Computed values

Q: What does RPBE give for Ga diffusion along the Σ11 (113)[1-10] symmetric tilt grain boundary in fcc Rh (remark: the same calculation in r2SCAN missed its lab check)?
A: The migration energy of the Ga–vacancy pair on Rh sites along [1-10] is 0.87 eV, the migration energy of the Ga–vacancy pair on Rh sites along [33-2] is 1.57 eV, the E_m of the Ga interstitial/interstitialcy along [1-10] is 1.60 eV and the E_m of the Ga interstitial/interstitialcy along [33-2] is 1.73 eV.